Simulation summary

We ran rev-vdW-DF2 on a nanosheet of Sn2O3 and found that its ionization potential is 5.54 eV.